DFT results

monoclinic Cd$_{2}$HgSTe$_{2}$ (Cm) by PET-OMAD-S (machine-learned potential) -> lowest optical-branch frequency at the BZ center (negative for an imaginary mode) 22.74 1/cm, average lattice thermal conductivity at room temperature 1.174 W/(m·K), average lattice thermal conductivity of the isotopically pure crystal at room temperature 1.179 W/(m·K)
monoclinic In$_{3}$GaP$_{3}$As (Pm) by DFT (PBEsol) -> lowest optical-branch frequency at the BZ center (negative for an imaginary mode) 52.91 1/cm
rhombohedral HgIn$_{4}$Sb$_{4}$S (R3m) by DFT (r2SCAN) -> lowest optical-branch frequency at the BZ center (negative for an imaginary mode) 10.83 1/cm
tetragonal Zr$_{2}$CuAs$_{4}$ (P-4m2), -1.5% biaxial strain in the (001) plane by DFT (PBEsol) -> lowest optical-branch frequency at the BZ center (negative for an imaginary mode) 80.22 1/cm